According to HSE06 on r²SCAN geometries, an O atom (bonded to 2 In and 1 Zn at 1.97 to 2.15 Å) in underdense amorphous InGaZnO4 of density 5.53 g/cm³ (defect-free, melt-quenched sample 1) (remark: such values missed their lab check; a learned potential made the glass) has a NQCC C_Q for ¹⁷O of 5.91 MHz.